crystal & space group & case & functional & remark & result \\
\hline
hexagonal MoNbSe$_8$W$_2$ & P-6m2, #187 & -4.5% (0001) biaxial strain & DFT-LDA & - & electronic DOS in a window of about ±0.4 eV centered on the Fermi energy 0.270 states/eV per atom \\
monoclinic O$_8$SiSn$_2$Zr & C2/m, #12 & - & MACE-MPA-0 (machine-learned potential) & without LO-TO splitting & top zone-centre optical mode 757 cm⁻¹ \\
hexagonal La$_4$MnO$_7$ & P6$_3$mc, #186 & - & r2SCAN meta-GGA & - & magnetic moment per atom 0.0 μB/atom \\
trigonal CGePb$_2$ & P3m1, #156 & - & SCAN & - & electronic DOS in a window of about ±0.4 eV centered on the Fermi energy 0.293 states/eV per atom \\